amorphous In-Ga-Zn oxide (In:Ga:Zn = 3:2:1), Ga atom (bonded to 4 O; 3.66 Å from the defect) at an O vacancy (charge +2; the missing O was bonded to 2 In and 1 Ga; nearest metals In at 2.2 Å, Ga at 2.3 Å, In at 2.6 Å, In at 3.0 Å and Ga at 3.4 Å) by r2SCAN meta-GGA (remark: such values missed their lab check; a learned potential made the glass) → quadrupole coupling C_Q of ⁷¹Ga 12.3 MHz, field-gradient asymmetry η 0.83
electron-impact ion-pair formation from gas-phase IrO₂F₂ giving IrOF₂⁺ and O⁻ by CCSD(T)//ωB97X-D3(BJ) (remark: not checked against measurements; some of this molecule's thresholds have a large triples correction) → thermochemical threshold energy at 0 K 12.16 eV
B diffusion from a deeper to a shallower site at Al/Sc-terminated Al₃Sc(111), B areal density 1.1 nm⁻², from the energetically preferred site 2.15–4.3 Å below the surface to that in the top 2.15 Å by RPBE on rescaled rev-vdW-DF2 geometries (remark: not checked against measurements; a host atom moved far off its site) → overall barrier (without zero-point energy) 1.29 eV
gaseous SbOCl3⁺, doublet, cation of: trichlorooxoantimony by ωB97X-D3(BJ) → Sb-O distance 1.924 Å, Sb-Cl distance (center to ligand) 2.217 Å, smallest Cl-Sb-Cl angle 110 degrees, largest Cl-Sb-Cl angle 112 degrees, smallest Cl-Sb-O angle 104 degrees, largest Cl-Sb-O angle 109 degrees
a-InGaZnO (In:Ga:Zn = 3:1:2), O atom (neighbours Zn at 2.03 Å (which has 4 O), In at 2.12 Å (6 O), In at 2.14 Å (5 O), Zn at 2.23 Å (4 O); 3.64 Å from the defect) at an O vacancy holding two H (charge 0; as two H on metals; the missing O was bonded to 2 In, 1 Ga and 1 Zn; nearest metals In at 2.1 Å, In at 2.1 Å, Ga at 2.3 Å, Zn at 2.8 Å and Ga at 3.3 Å) by LAK ΔSCF on r2SCAN geometries (remark: not checked against measurements; a learned potential made the glass; includes a lasting rearrangement of the glass) → core-level O 1s binding-energy shift (relative to its element's mean in the defect-free film) -0.29 eV
AlN(0001), with NH2 on three in four of the top Al atoms and NH3 on the rest, reaction N-H* + Hf(MeCp)2Me2 → N-Hf(MeCp)2Me* + CH4 (with that N pulled off the surface in the product's settled form, so that the unit has no bond to the surface; Hf(MeCp)2Me2 = dimethylbis(methylcyclopentadienyl)hafnium), 1.00 nm² cell, gas at 10 Pa by transition-state theory on rev-vdW-DF2//r2SCAN+rVV10 (remark: this method missed its lab check on sticking probabilities; the polar slab has an unscreened field; the saddle covers only part of the step) → Arrhenius activation energy of the reaction from the adsorbed state (250 °C) 2.01 eV, log10 of the rate constant of the reaction from the adsorbed state in s⁻¹ (250 °C) -7.9, log10 of the reaction probability per collision (250 °C) -20.1
amorphous GeO₂ with one added Cu atom, charge state 0, averaged over the lowest-energy site in each cell by DD-PBE0 on r2SCAN geometries (remark: not checked against measurements; a learned potential made the glass) → solution energy (against a free Cu atom) -1.81 eV
gas-phase electron-impact dissociative ionization e + Al(NH₂)₃ → Al(NH₂)₂⁺ + NH₂ + 2e by ωB97M-V//ωB97X-D3(BJ) (remark: not checked against measurements) → thermochemical threshold energy at 0 K 11.17 eV
amorphous TiO₂ with 4.1×10¹⁴ OH/cm², reaction MoCl5 → MoCl4* + Cl* at a full inhibitor layer of butanethiol (bound by BuSH + OH* → C4H9S* + H2O; 2.7 per nm²), 1.46 nm² supercell, gas pressure 10 Pa by transition-state theory on r2SCAN+rVV10 (remark: not checked against measurements; from a constrained structure, not a true saddle; one patch of a glass that a learned potential made; the product can fall back, so it assumes a further step that takes 1 s; with estimated vibrations) → log10 of the net rate per site in s⁻¹, ignoring competing reactions (250 °C) -6.1, log10 of the net rate per site in s⁻¹, ignoring competing reactions (400 °C) -7.5, log10 of the net rate per site in s⁻¹, ignoring competing reactions (550 °C) -8.7
gaseous GeBr2I2, name: dibromodiiodogermane by ωB97X-D3(BJ) → Ge-Br distance (center to ligand) 2.272 Å, Ge-I distance (center to ligand) 2.459 Å, Br-Ge-Br angle 108 degrees, smallest Br-Ge-I angle 109 degrees, largest Br-Ge-I angle 110 degrees, I-Ge-I angle 111 degrees
an isolated pair of neutral Li and I atoms, lowest electronic state found, spin-unrestricted by scalar-relativistic CCSD(T) (remark: unlike r2SCAN's) → net number of unpaired spins (0.15 Å apart) 2
amorphous In-Ga-Zn oxide (In:Ga:Zn = 5:1:6), O atom (bonded to 2 In, 1 Ga and 1 Zn at 1.93 to 2.20 Å), defect-free, quenched sample 1 by r2SCAN meta-GGA (remark: such values missed their lab check; a learned potential made the glass) → quadrupole coupling C_Q of ¹⁷O 1.84 MHz, field-gradient asymmetry η 0.87
C at the Σ3 (112)[1-10] symmetric tilt grain boundary in bcc Mo, one solute atom per 0.73 nm² by RPBE (remark: the same calculation in r2SCAN missed its lab check) → segregation energy from an interstitial site in bulk Mo (negative if bound) (most stable site) -1.23 eV
cyclo[C(C(CH2)(CH3))CH(O)CHC(CH2)CHCH] adsorbed on Ru(0001) by rev-vdW-DF2 (remark: this method missed its lab check) → formation energy (against CH4(g), H2O(g) and H2(g)) 7.09 eV
bare monoclinic HfO2(001), ordered monolayer of the thiol C4H10S (R-SH → RS* + H*, R = butyl, H* on a surface anion) by optB88-vdW on rev-vdW-DF2 geometries (remark: this kind of calculation missed its lab check) → packing density with the lowest energy per molecule (out of 2.53 and 3.79) 2.53 molecules/nm²
isolated system of one neutral niobium atom and one neutral osmium atom, μ < 0 if Os is δ−, lowest-energy electronic solution found by scalar-relativistic r2SCAN → dipole moment (0.35 Å apart) -0.78 D, dipole moment (0.4 Å apart) -2.29 D, dipole moment (0.45 Å apart) -3.40 D, dipole moment (0.5 Å apart) -1.03 D, dipole moment (0.6 Å apart) -3.97 D, dipole moment (0.7 Å apart) -5.03 D
InGaZnO₄ (amorphous, quench rate = 3 K/ps), O vacancy holding one H (charge 0; as H on metal; the missing O was bonded to 1 In, 1 Ga and 1 Zn; nearest metals Ga at 2.0 Å, In at 2.0 Å, Zn at 2.1 Å, Zn at 2.8 Å and Ga at 3.0 Å) by HSE06 on r2SCAN geometries (remark: not checked against measurements; a learned potential made the glass; it may ionize in a larger cell; this form is never the stable one in HSE06) → standard deviation of the whole ESR pattern from In, Ga and H hyperfine splittings 188.3 mT, standard deviation of the whole ESR pattern from In, Ga and H hyperfine splittings (without the nucleus that adds most) 63.8 mT, participation ratio of the spin (as a share of a cell of about 170 atoms) 0.048
4H-SiC [P6₃mc], O on the C site, C_h site, net magnetic moment 0 μB when the charge is +2 and 1 μB when it is +1 by r2SCAN meta-GGA (remark: this method missed its lab check) → transition level above valence band (+2/+1) 1.71 eV, transition level below conduction band (+2/+1) 0.90 eV
solution reaction H₂O₂ + Ti(OH)₃(OTiF(OH)₂) → TiF(OH)₂(OOH) + Ti(OH)₄ (solvent: water), pure water as a continuum only, non-dissociated solutes at 1 mol/L by ωB97M-V/C-PCM//B3LYP-D4 (remark: checked against only a few measurements) → Gibbs energy of reaction at 25 °C 2.5 kJ/mol
Mg3Cd [P63/mmc], r2SCAN structure by r2SCAN + Boltzmann transport with a constant relaxation time (remark: this method missed its lab check on Hall coefficients for a constant mean free path) → ordinary weak-field Hall coefficient at 295 K (negative if electron-like) (field along a) 2.21 ×10⁻¹⁰ m³/C, ordinary weak-field Hall coefficient at 295 K (negative if electron-like) (field along c) 1.35 ×10⁻¹⁰ m³/C, ordinary weak-field Hall coefficient at 295 K (negative if electron-like) (averaged over directions) 1.92 ×10⁻¹⁰ m³/C
H/Ge(001)-(2×1) (fully covered apart from the reacting sites), band of the Ge-Si stretch of SiH3 bonded to Ge (2 modes per cell) at the reacting site after the step Si2H6(g) → SiH3* + SiH3* (at the two atoms of one dimer (bare Ge and bare Ge)), in-plane cell area of 2.6 nm² by DFT (PBEsol) (remark: the product may have lower forms) → mean length of the stretching bonds 2.383 Å
a-InGaZnO (In:Ga:Zn = 4:2:3), O atom (bonded to 1 Ga and 2 Zn; 2.40 Å from the defect) at interstitial H (charge -1; as a hydroxyl; nearest metals Zn at 2.4 Å, Zn at 2.4 Å, Ga at 2.5 Å, Zn at 2.6 Å and Ga at 2.8 Å) by r2SCAN meta-GGA (remark: not checked against measurements; a learned potential made the glass; it may ionize in a larger cell; metals trap two of the electrons, and in HSE06 such forms are almost never as stable as charge +1; without the cell's charged background, about 0.2 eV higher per unit of positive charge; with the core hole its sign may differ) → initial-state O 1s binding-energy shift (relative to its element's mean in the defect-free film) -0.50 eV, initial-state O 1s binding-energy shift (relative to the same atom without the defect) -0.57 eV
free-standing 2H-phase MoS₂ monolayer with one S atom replaced by OH by HSE06 hybrid DFT (remark: not checked against measurements) → formation energy when neutral (from O2 gas, H2 gas and α-S) -0.16 eV
polar o-phase (Pca21) ZrO₂ (111) film with 5 layers of metal ions and vacuum on both sides, c as the polar axis, O exchanged for F on the negative surface and F⁻ adsorbed on the positive surface, 3 of each per 1×2 cell of area 92 Å² by LDA on r2SCAN+rVV10 geometries (remark: not checked against measurements; includes the effect of the field from its faces' net charge) → excess energy per surface area (mean of both faces, relative to the crystal and free HF and H2O at 0 K) 0.735 J/m², energy relative to the bulk monoclinic (P21/c) phase and free HF and H2O at 0 K 250.0 meV per cation, energy change from the bare film (per pair of charges put on the faces, taking up HF and giving off H2O, negative if favorable) -3.043 eV